## ordered Sn0.25Si0.75O2 (Immm)
MACE-MPA-0+D3(BJ) (machine-learned potential) results
bulk modulus: 262 GPa

## Hf4Ni7Ge6 (Im-3m)
rev-vdW-DF2 results
density of states within about 0.4 eV of the Fermi level: 0.748 states/eV per atom

## Zr2Au (I4/mmm), (100) surface, 5.0 Å film
DFT-PBE results
surface energy: 1.71 J/m2

## ferroelectric LiTaO3(11-20) surface (R3c), 10.4 Å thick
HSE06@PBE results
computed smallest direct gap: 5.277 eV
measured: bulk LiTaO3 (R3c): smallest direct gap = 4.9 eV (298 K)